According to DFT (PBE), a nanosheet of SnTiS2Se2 has an electron work function of 5.82 eV.
At the PET-OMAD-S (machine-learned potential) level, monoclinic GePb5C5Sn in Cm ((001)-plane biaxial strain: +2%) shows an E(ε) − E(0) of 8.229 meV/atom and a ⟨σ∥⟩ (tension positive) of 3.265 GPa.